DFT results

compound; method; remark; result
stepped Nb(110) surface with a single Ta adatom at a close-packed step; transition-state theory on PBEsol; "the same calculation in r2SCAN+rVV10 missed its lab check on barriers; the prefactor is assumed, and may be tenfold off"; "rate per path of descending the step by exchange (25 °C) 1.4e+08 s⁻¹; rate per path of descending the step by exchange (100 °C) 8.7e+08 s⁻¹; rate per path of descending the step by exchange (250 °C) 6.9e+09 s⁻¹; rate per path of descending the step by exchange (400 °C) 2.2e+10 s⁻¹"
stepped Rh(100) surface with a single Cr adatom at a close-packed step; transition-state theory on RPBE with PBEsol's prefactor; "the same calculation in r2SCAN+rVV10 missed its lab check on barriers; functionals disagree on its spin; the prefactor is assumed, and may be tenfold off"; "rate per path of descending the step by exchange (25 °C) 200 s⁻¹; rate per path of descending the step by exchange (100 °C) 25000 s⁻¹; rate per path of descending the step by exchange (250 °C) 5.9e+06 s⁻¹; rate per path of descending the step by exchange (400 °C) 1.2e+08 s⁻¹"
isolated Zr adatom at the A step of stepped Ru(0001) (square microfacet); transition-state theory on RPBE with PBEsol's prefactor; "the same calculation in r2SCAN+rVV10 missed its lab check on barriers; the prefactor is assumed, and may be tenfold off"; "rate per path of descending the step by exchange (25 °C) 2.6e+06 s⁻¹; rate per path of descending the step by exchange (100 °C) 4.1e+07 s⁻¹; rate per path of descending the step by exchange (250 °C) 9.5e+08 s⁻¹; rate per path of descending the step by exchange (400 °C) 5.4e+09 s⁻¹"
isolated Ni(ads) at step B (triangular microfacet) of Cu(111); transition-state theory on r2SCAN+rVV10; "this method missed its lab check on barriers; the prefactor is assumed, and may be tenfold off; only a scale, as the barrier is under 3 kT"; rate per path of descending the step by exchange (400 °C) 1.6e+11 s⁻¹
stepped Ag(100) surface with a single Al adatom at a close-packed step; transition-state theory on PBEsol with r2SCAN+rVV10's prefactor; "the same calculation in r2SCAN+rVV10 missed its lab check on barriers; the prefactor is assumed, and may be tenfold off"; "rate per path of descending the step by exchange (25 °C) 1.6e+08 s⁻¹; rate per path of descending the step by exchange (100 °C) 1.3e+09 s⁻¹; rate per path of descending the step by exchange (250 °C) 1.5e+10 s⁻¹; rate per path of descending the step by exchange (400 °C) 5.9e+10 s⁻¹"
isolated Fe adatom at the A step of stepped Pd(111) (square microfacet); transition-state theory on RPBE with PBEsol's prefactor; "the same calculation in r2SCAN+rVV10 missed its lab check on barriers; the adatom is metastable, as it's lower once it enters or rearranges the surface; the slab's magnetism may be an artefact; the prefactor is assumed, and may be tenfold off; only a scale, as the barrier is under 3 kT"; "rate per path of descending the step by exchange (25 °C) 4.5e+11 s⁻¹; rate per path of descending the step by exchange (100 °C) 6.7e+11 s⁻¹; rate per path of descending the step by exchange (250 °C) 1e+12 s⁻¹; rate per path of descending the step by exchange (400 °C) 1.3e+12 s⁻¹"
isolated Au adatom at the A step of stepped Zr(0001) (square microfacet); transition-state theory on RPBE with PBEsol's prefactor; "the same calculation in r2SCAN+rVV10 missed its lab check on barriers; the program warned about an electronic state; the slab's magnetism may be an artefact; the prefactor is assumed, and may be tenfold off"; "rate per path of descending the step by exchange (25 °C) 3900 s⁻¹; rate per path of descending the step by exchange (100 °C) 200000 s⁻¹; rate per path of descending the step by exchange (250 °C) 1.8e+07 s⁻¹; rate per path of descending the step by exchange (400 °C) 2.2e+08 s⁻¹"
isolated Ag adatom at the A step of stepped Al(111) (square microfacet); transition-state theory on RPBE with r2SCAN+rVV10's prefactor; "the same calculation in r2SCAN+rVV10 missed its lab check on barriers; the prefactor is assumed, and may be tenfold off"; "rate per path of descending the step by exchange (25 °C) 2.2e+10 s⁻¹; rate per path of descending the step by exchange (100 °C) 5e+10 s⁻¹"
stepped Pt(100) surface with a single Ni adatom at a close-packed step; transition-state theory on RPBE with r2SCAN+rVV10's prefactor; "the same calculation in r2SCAN+rVV10 missed its lab check on barriers; the prefactor is assumed, and may be tenfold off"; "rate per path of descending the step by exchange (25 °C) 0.064 s⁻¹; rate per path of descending the step by exchange (100 °C) 38 s⁻¹; rate per path of descending the step by exchange (250 °C) 55000 s⁻¹; rate per path of descending the step by exchange (400 °C) 3.1e+06 s⁻¹"